| compound | case | theory | remark | result |
|---|---|---|---|---|
| B diffusion into the Ni/Si-terminated NiSi(010) surface | axes b < a < c, 1.7 B atoms/nm², from its most stable site on the surface to that up to 2.15 Å deep | BEEF-vdW + harmonic transition-state theory on rescaled rev-vdW-DF2 geometries and vibrations | not checked against measurements | log10 k (k in s⁻¹) at 200 °C 0.6; log10 k (k in s⁻¹) at 300 °C 2.8; log10 k (k in s⁻¹) at 400 °C 4.3 |
| amorphous phase of InGaZnO4 | reaction Zn-O + NH3 → Zn-NH2 + H-O of one molecule with one Zn-O bond, at one 1.97 Å bond picked for a low transition state, with the attacked Zn bonded to 5 O, and the leaving O to 2 Zn, 1 Ga and 1 In at angles of 91°, 104° and 148° to the bond | transition-state theory on r2SCAN+rVV10 | not checked against measurements; a learned potential made the glass; other bonds change too; may be several orders of magnitude too high; the search is unsure in glasses with a metal; includes the molecule's move from another atom, where it may react more easily; the attacked bond doesn't fully break; a higher saddle may lie on the way; no tunnelling or back reaction | log10 of the first-order rate constant in s⁻¹ at 25 °C for a molecule adjacent to the bond 2.9 |
| outward diffusion of N at the Mo(100) surface | the most weakly bound atom of an adsorbed layer of 5.0 N atoms/nm² (4 per cell), with the others left on the surface, from its most stable site up to 2.15 Å deep to that on the surface | r2SCAN+rVV10 + harmonic transition-state theory on rescaled rev-vdW-DF2 geometries and vibrations | not checked against measurements | log10 k (k in s⁻¹) at 200 °C 11.7; log10 k (k in s⁻¹) at 300 °C 11.9; log10 k (k in s⁻¹) at 400 °C 12.1 |
| F diffusion into the Si/Ti-terminated Ti5Si3(0001) surface | the most weakly bound atom of an adsorbed layer of 10.4 F atoms/nm² (5 per cell), with the others left on the surface, from its most stable site up to 2.15 Å deep to that 2.15 to 4.3 Å deep | RPBE + harmonic transition-state theory on rescaled rev-vdW-DF2 geometries and vibrations | not checked against measurements | log10 k (k in s⁻¹) at 200 °C -2.2; log10 k (k in s⁻¹) at 300 °C 0.4; log10 k (k in s⁻¹) at 400 °C 2.2 |
| non-crystalline SiOₓ of composition x = 1.5 (Si44O66 cell) | reaction Si-Si + HCl → Si-Cl + H-Si of one molecule with one Si-Si bond, at one 2.33 Å bond picked as typical, with the attacked Si bonded to 3 O and 1 Si, and the leaving Si to 1 O and 3 Si at angles of 104°, 108° and 114° to the bond | transition-state theory on r2SCAN+rVV10 | not checked against measurements; the glass is a bond-switching model; other bonds change too; may be several orders of magnitude too high; no tunnelling or back reaction | log10 of the first-order rate constant in s⁻¹ at 25 °C for a molecule adjacent to the bond -17.5; reaction rate per bond at 25 °C in equilibrium with a gas reservoir at 1 bar (log10 of the value in s⁻¹) -20.9 |
| phosphorus-doped oxide (PSG) with 1 P per 8 Si (Si32P4O74 cell) | reaction P=O + HCl → P(Cl)-OH of one molecule with one P=O bond, at one 1.45 Å bond picked as typical, with the attacked P bonded to O at 1.45, O at 1.55, O at 1.55 and O at 1.59 Å, and the double bond's O to 1 P | transition-state theory on r2SCAN+rVV10 | not checked against measurements; the glass is a bond-switching model; may be several orders of magnitude too high; rough, as the saddle's unstable mode wasn't resolved; no tunnelling or back reaction | log10 of the first-order rate constant in s⁻¹ at 25 °C for a molecule adjacent to the bond -14.1; reaction rate per bond at 25 °C in equilibrium with a gas reservoir at 1 bar (log10 of the value in s⁻¹) -16.4 |
| migration of the O atom from a deeper site toward the Al-terminated (100) surface of NiAl | 1.5 O atoms/nm², from its most stable site 2.15 to 4.3 Å deep to that up to 2.15 Å deep | rev-vdW-DF2 + harmonic transition-state theory | not checked against measurements | log10 k (k in s⁻¹) at 200 °C 12.0; log10 k (k in s⁻¹) at 300 °C 12.2; log10 k (k in s⁻¹) at 400 °C 12.3 |
| inward diffusion of H at the Si/Ti-terminated TiSi(210) surface | axes b < c < a, 1.0 H atoms/nm², from its most stable site on the surface to that up to 2.15 Å deep, no tunneling | rev-vdW-DF2 + harmonic transition-state theory | not checked against measurements | log10 k (k in s⁻¹) at 200 °C 7.6; log10 k (k in s⁻¹) at 300 °C 8.5; log10 k (k in s⁻¹) at 400 °C 9.2 |
| amorphous phase of Y2Si2O7 | reaction Si-O + NH3 → Si-NH2 + H-O of one molecule with one Si-O bond, at one 1.61 Å bond picked for a low transition state, with the attacked Si bonded to 4 O, and the leaving O to 1 Si and 2 Y at angles of 120° and 130° to the bond | transition-state theory on r2SCAN+rVV10 | not checked against measurements; a learned potential made the glass; other bonds change too; the search is unsure in glasses with a metal; includes the molecule's move from another atom, where it may react more easily; rough, as the saddle's unstable mode wasn't resolved; the attacked bond doesn't fully break; a higher saddle may lie on the way; no tunnelling or back reaction | log10 of the first-order rate constant in s⁻¹ at 400 °C for a molecule adjacent to the bond 2.1; log10 of the first-order rate constant in s⁻¹ at 900 °C for a molecule adjacent to the bond 6.7 |
| outward H migration at ferromagnetic Ni(111) | the most weakly bound atom of an adsorbed layer of 14.7 H atoms/nm² (7 per cell), with the others left on the surface, from its most stable site up to 2.15 Å deep to that on the surface, no tunneling | RPBE + harmonic transition-state theory on rescaled rev-vdW-DF2 geometries and vibrations | not checked against measurements; the saddle leads to a state with another adatom moved | log10 k (k in s⁻¹) at 200 °C 10.6; log10 k (k in s⁻¹) at 300 °C 11.0; log10 k (k in s⁻¹) at 400 °C 11.3 |
| outward diffusion of B at the Ni-terminated δ-Ni2Si(100) surface | axes b < a < c, 1.9 B atoms/nm², from its most stable site 2.15 to 4.3 Å deep to that up to 2.15 Å deep | RPBE + harmonic transition-state theory on rescaled rev-vdW-DF2 geometries and vibrations | not checked against measurements; a host atom moved far off its site; metastable, as a structure with a displaced host atom lies lower; a whole plane shifted sideways, so it may depend on the slab's size | log10 k (k in s⁻¹) at 200 °C 8.7; log10 k (k in s⁻¹) at 300 °C 9.5; log10 k (k in s⁻¹) at 400 °C 10.0 |
| migration of the S atom from a deeper site toward the Si-terminated (110) surface of Mo3Si | 1.5 S atoms/nm², from its most stable site 2.15 to 4.3 Å deep to that up to 2.15 Å deep | rev-vdW-DF2 + harmonic transition-state theory | not checked against measurements; metastable, as a structure with a displaced host atom lies over 1 eV lower | log10 k (k in s⁻¹) at 200 °C 3.0; log10 k (k in s⁻¹) at 300 °C 4.7; log10 k (k in s⁻¹) at 400 °C 5.9 |